Computed values

At the HSE06 level, interstitial H in a-InGaZnO4 at a reduced density of 5.53 g/cm³ (mean of 4 sites, hydroxyl O bonded to 1 In + 1 Ga, EF = E_CBM, relative to ½H2) (remark: a learned potential made the glass; not checked against measurements) shows a formation energy (charge +1) of -0.62 eV. According to optB88-vdW//rev-vdW-DF2, CCHCCHC adsorbed on Ru(10-11) (remark: the same calculation in rev-vdW-DF2 missed its lab check) has a formation energy (against CH4(g) and H2(g)) of 4.84 eV. According to r2SCAN+rVV10//rev-vdW-DF2, Mo((CH3)3CN)(N(CH3)2)2 adsorbed on Mo(111) (remark: the same calculation in rev-vdW-DF2 missed its lab check) has a formation energy (against Mo(s), CH4(g), NH3(g) and H2(g)) of 3.20 eV. At the RPBE//rev-vdW-DF2 level, an adsorbed hydrogen atom on a rhodium (111) surface already bearing 1.3 acetylacetonate groups per square nanometer (1.57 nm² cell, acac: acetylacetonate) (remark: the same calculation in rev-vdW-DF2 missed its lab check on clean surfaces) shows a formation energy (against H2(g)) of -0.35 eV.